2×1-reconstructed Si(001) with all other surface sites terminated by Cl, reaction GeH3SiH3(g) → GeH2SiH3* + H* (dissociative adsorption) at the two atoms of one dimer (bare Si and bare Si), 2.36 nm² supercell / r2SCAN+rVV10 / TS bond length of the new Ge-Si bond: 3.33 Å / TS bond length of the new H-Si bond: 1.58 Å / saddle-point distance R(Ge···H) of the bond broken in the reaction: 1.85 Å